DFT results

DFT-r2SCAN gives N replacing O in tetragonal SrWO4 (substituted fraction x = 1/16) a lattice parameter a of 5.444 Å, a length of lattice vector c of 11.98 Å, a mean nearest-neighbor distance dNN of the dopant site of 1.854 Å and a relative change in volume per atom of 0.813 %.
DFT-PBE predicts that ZrAgZnC2 (No. 119) has a lattice parameter a of 4.057 Å, a length of lattice vector c of 11.63 Å, a ρ of 5.004 g/cc, an average distance from each atom to its closest neighbor of 2.130 Å and a shortest interatomic distance of 2.092 Å.
DFT-PBEsol gives S replacing As in ordered GaSb0.25As0.75 (No. 215) (16.7% S-doped) a lattice parameter a of 5.808 Å and a relative change in volume per atom of 0.442 %.
DFT-r2SCAN predicts that TiWAl6 (No. 123) has a lattice parameter a of 3.798 Å and a length of lattice vector c of 8.394 Å.